Compound  Space group  Case  measured  Method  Remark  Result
holmium stannate  Fd-3m  -  -  r²SCAN+rVV10, averaged at 300 K  -  mean hole mass 1.82 mₑ
NaLiMgSnSe4  P21  -  -  DFT-HSE06  -  calculated band gap 2.78 eV
Gd7Cu16TaO32  P1  -  -  r²SCAN+U  the magnetic order is undecided  magnetisation 0.17 T; lead of parallel spins over the best other order -2 meV per magnetic atom
SrCu2SiSe4  I222  (010) surface  -  DFT-r2SCAN  -  ionization energy 4.99 eV
CsCu2PaSe4  C2/m  -  -  DFT-r2SCAN  -  formation energy -1.18 eV/atom
CuBTe2  Pna21  -  -  the study of doping limits (r²SCAN, against HSE06's band edges)  -  n-type doping limit below the conduction-band bottom 1.38 eV; p-type doping limit above the valence-band top -1.23 eV
NaCu3Ti4O12  P-1  -  -  DFT-r2SCAN  -  formation energy -2.31 eV/atom
Mg3ZnO4  I4/mmm  -  -  DFT-r2SCAN  -  density 4.46 g/cm³; cohesive energy 4.86 eV/atom
hafnium molybdate  P-3m1  -  -  DD-r²SCANH with spin-orbit coupling  -  excess of the least direct gap over the band gap by DD-r2SCANH 0.05 eV
ZnGa2SiN4  Pmn21  C on N's site  -  the study of a defect (r²SCAN, against HSE06's band edges)  -  defect's formation energy in mid-gap, under the growth that favours it 2.07 eV
Ca2MgRe3  P63/mmc  -  -  DFT-r2SCAN  -  density 9.46 g/cm³; energy above competing phases 264 meV/atom; cohesive energy 4.52 eV/atom; states at Fermi level 0.68 per eV per atom
Ti2RuIr2GeSi  I212121  -  -  DFT-r2SCAN  -  net magnetic moment 0.00 μB/atom
Sn2Si15  P2221  -  -  r²SCAN+rVV10  -  volume 21.8 Å³/atom
Ca2YMoO5N  Cmc21  -  -  DFT-r2SCAN  -  formation energy -2.80 eV/atom
Mg2NiZn2Ge  C2/m  -  -  DFT-HSE06  -  calculated band gap 0.00 eV
Ca3CrN3(111) slab  Cmcm  -  -  DFT-r2SCAN  -  surface energy 1.15 J/m2
NaSr3Ti4O12  Im-3m  -  -  DFT-r2SCAN  -  formation energy -3.20 eV/atom
Ti2PTeS  R3m  -  -  r²SCAN+D3  -  net magnetic moment 0.00 μB/atom
Ba2Cd3O5(10-3) slab  C2/m  -  -  DFT-r2SCAN  -  surface energy 0.73 J/m2
NdSm2Ta3O12(010) slab  C2/c  against: SiC  -  HSE06, as a correction to r²SCAN  4f levels left out  ionisation energy by HSE06 8.28 eV; electron affinity by HSE06 2.62 eV
Ti4Ru3  R-3  (02-21) surface  -  DFT-r2SCAN  -  surface energy 2.68 J/m2
ZnS  P42/mnm  -  ZnS (β, F-43m): formation enthalpy = -203 kJ/mol  r²SCAN+rVV10  -  formation energy -0.92 eV/atom
Ta5CN4  P63/mmc  -  -  DFT-r2SCAN  -  bulk modulus 351 GPa
SrPu2O4  Pnma  -  -  DFT-r2SCAN  -  largest atomic moment 4.35 μB; magnetisation 0.00 T; lead of parallel spins over the best other order -2 meV per magnetic atom
Cu2GaAlTe4  Pmn21  -  -  DFT-r2SCAN  -  density 5.57 g/cm³; energy above competing phases 13 meV/atom; cohesive energy 3.28 eV/atom
Ga4SnS7  Pc  -  density = 3.757 g/cm³ (monoclinic, calculated from X-ray cell)  DFT-r2SCAN  -  density 3.66 g/cm³; energy above competing phases -12 meV/atom; cohesive energy 3.70 eV/atom
hexagonal pentatitanium trisilicide(11-22) slab  -  -  -  DFT-PBEsol  -  surface energy 2.28 J/m2
Ba4As2Se  I-42d  -  -  DFT-r2SCAN  -  net magnetic moment 0.00 μB/atom
Zn3WO6  I-42m  -  -  r²SCAN+rVV10  -  shear modulus 58 GPa; Young's modulus 154 GPa
Ta3Au2  I4/mmm  (112) surface  -  r²SCAN+rVV10  -  work function 4.49 eV
4H-barium manganite  P63/mmc  ion: Cu, by: interstitial, directions: 1  -  a search for hops corrected in HSE06 (with a learned potential, which alone relaxed some or all structures)  -  migration barrier for interstitial Cu along the easiest path, by HSE06 2.75 eV
Ni8CrGe8Te7O48  P312  -  -  r²SCAN+U  -  shear modulus 82 GPa; Young's modulus 211 GPa